First-principles data

| formula | space group | system | theory | remark | result |
|---|---|---|---|---|---|
| MgBeSe2 | I-42d | (110) surface, 10.0 Å film | HSE06 | - | electron affinity χ 2.88 eV |
| InGa2AlAs4 | Pm | - | r2SCAN | - | a-axis length 7.076 Å; unit-cell parameter b 4.088 Å; c-axis length 7.085 Å |
| In$_2$Al$_3$As$_5$ | Cm | (010) surface plane, 8.3-Å-thick slab | LDA | doubtful: it includes the strain energy of another functional's geometry | E$_{surf}$ 0.77 J/m² |
| Nb$_2$RhCo | P4/mmm | (110) surface plane, 5.9-Å-thick slab | r²SCAN-L | - | calculated band gap E$_g$ 0.00 eV |
| Ba$_5$Ag$_2$Sn | Fmmm | - | HSE12s | - | near-Fermi-level density of states (DOS, window half-width ≈ 0.4 eV) 0.817 states/eV per atom |
| MgPt$_3$ | Cmmm | $\mathrm{Ag_{Pt}}$ center (next to 4 Mg and 8 Pt), with 8.33% silver | HSE06 | - | near-Fermi-level density of states (DOS, window half-width ≈ 0.4 eV) 0.467 states/eV per atom |
| Ni$_5$Sn | Cmmm | (100) surface plane, 7.3-Å-thick slab | r2SCAN | doubtful: it includes the strain energy of another functional's geometry | E$_{surf}$ 1.99 J/m² |
| hexagonal dicobalt phosphide | - | $\mathrm{Ni_{Co}}$ center (4-fold site), 1 of 18 replaced | MACE-MPA-0 (machine-learned potential) | - | substitution energy E$_{sub}$ 0.05 eV |
| ZrTiSi$_4$ | Pmma | - | TM | - | calculated band gap E$_g$ 0.00 eV |
| In$_6$CPN | P-1 | - | r2SCAN | - | E$_f$ 0.29 eV per atom |
| Ni3In4 | C2/m | - | HSE06 | - | near-Fermi-level density of states (DOS, window half-width ≈ 0.2 eV) 0.381 states/eV per atom |
| CaPd$_2$Ga$_3$ | P6/mmm | neutral $\mathrm{Ca_{i}}$ center, calculated in a cell of 36 atoms | PBEsol | - | near-Fermi-level density of states (DOS, window half-width ≈ 0.4 eV) 0.423 states/eV per atom |
| La$_5$Si$_3$O | P6$_3$/mcm | $\mathrm{F_{O}}$ center, 1 of 4 replaced | r2SCAN | - | a-axis length 8.957 Å; c-axis length 6.729 Å; average nearest-neighbor distance at the 6-coordinate dopant site 2.777 Å; change in cell volume per atom 0.319 % |
| AgAlSiS$_4$ | I-4 | $\mathrm{Ni_{Al}}$ center, 1 of 5 replaced | LDA | - | calculated width of the largest electronic gap close to E$_F$ 2.163 eV; calculated highest occupied to lowest unoccupied eigenvalue gap 0.109 eV |
| FeIr$_3$ | P4/mmm | $\mathrm{Ca_{Fe}}$ center, 1 of 8 replaced | PBEsol | - | a-axis length 3.795 Å; c-axis length 3.796 Å; average nearest-neighbor distance at the 12-coordinate dopant site 2.768 Å; change in cell volume per atom 2.275 % |
| HfTaSe$_3$Te | P3m1 | $\mathrm{As_{Te}}$ center, 1 of 4 replaced | r²SCAN+D3(BJ) | - | near-Fermi-level density of states (DOS, window half-width ≈ 0.4 eV) 0.334 states/eV per atom |
| FeCoNi$_3$ | I4mm | (110) surface plane, 5.2-Å-thick slab | r²SCAN+rVV10 | - | near-Fermi-level density of states (DOS, window half-width ≈ 0.2 eV) 0.864 states/eV per atom; electron spin polarization in an energy window around E$_F$ -65.32 %; maximum spin magnetic moment on a single atom 3.234 Bohr magnetons |
| In$_2$Ga$_4$Te$_5$Se | - | $\mathrm{As_{Te}}$ center (site 3 of 5) in a sheet, 1 of 15 replaced | LDA | doubtful | total spin moment m$_s$ of the cell 0.109 Bohr magnetons; maximum spin magnetic moment on a single atom 0.017 Bohr magnetons |
| ZrPd$_3$Ge$_2$ | Pmc2$_1$ | $\mathrm{Hf_{Zr}}$ center, 1 of 4 replaced | r2SCAN | - | near-Fermi-level density of states (DOS, window half-width ≈ 0.4 eV) 0.513 states/eV per atom |
| Fr$_3$IrF$_6$ | Fm-3m | - | PBEsol | - | calculated lowest direct bandgap 2.015 eV |
| Sc4Pt2AgZn | R-3m | - | MS-PBEl | - | near-Fermi-level density of states (DOS, window half-width ≈ 0.4 eV) 0.590 states/eV per atom |
| Hf$_2$Ti$_4$In$_3$ | C2/m | neutral $\mathrm{Hf_{Ti}}$ center (next to 1 Hf, 6 In and 5 Ti), calculated in a cell of 27 atoms | r2SCAN | - | mean outward NN displacement Δr around the defect 0.029 Å; maximum atomic displacement in the host lattice 0.060 Å |
| Nb$_6$PdGa | Pm-3 | neutral $\mathrm{Nb_{Ga}}$ center, calculated in a cell of 32 atoms | PBEsol | - | near-Fermi-level density of states (DOS, window half-width ≈ 0.4 eV) 1.116 states/eV per atom |
| Ba$_4$ZnCdAs$_2$Sb$_2$ | Cm | - | PET-OMat-S (machine-learned potential) | - | isotropic aggregate V$_S$ 1.827 km/s; Debye temperature Θ$_D$ from the average sound velocity 184.4 K |